Simulation summary

Formula	Symmetry	Method	Result
Ta2W2Ru	I4/mmm	MACE-MPA-0 (machine-learned potential)	C44 117.0 GPa; isotropic Poisson ratio (VRH) 0.329; longitudinal sound speed in the polycrystalline material 5.157 km/s; S-wave velocity of the polycrystalline material 2.605 km/s; θD from elastic constants 342.1 K
MgScZr	P4/nmm	MACE-MPA-0 (machine-learned potential)	C44 43.72 GPa; isotropic Poisson ratio (VRH) 0.258; longitudinal sound speed in the polycrystalline material 4.755 km/s; S-wave velocity of the polycrystalline material 2.718 km/s; θD from elastic constants 314.3 K
PtMoNb2	Fm-3m, cubic	DFT (PBEsol)	C44 94.87 GPa; isotropic Poisson ratio (VRH) 0.399
CaNa2SiSe4	I-42m, tetragonal	N12	C44 0.21 GPa